Computed values

formula; symmetry; theory; lightness (L*); a*; colour coordinate b*; C* value in CIELAB color space
SrPdScSe3; Cmcm; r2SCAN meta-GGA; 64; -11; 5; 12
Ti2Co3Ni; #166; r2SCAN meta-GGA; 81; 2; 1; 2